Calculated properties

heavily doped InAs (F-43m) with 3.12% substitution of In by Sc ([Sc] = 5.6×10²⁰ cm⁻³), periodic array of neutral dopants, at the undoped r2SCAN+rVV10 lattice, no spin-orbit coupling | DFT (r2SCAN) (remark: not checked against measurements) | number of free carriers per dopant atom in the host bands: 0.00